cubic MnTi3N4 (space group Pm-3m), partner: MgO(001) by r²SCAN → work of adhesion to MgO(001) by r2SCAN 1.98 J/m², wetting ratio with MgO(001) by r2SCAN 0.78
tetragonal LaRuSiO (space group P4/nmm), partner: MgO(001) by r²SCAN → work of adhesion to MgO(001) by r2SCAN 1.16 J/m², wetting ratio with MgO(001) by r2SCAN 0.52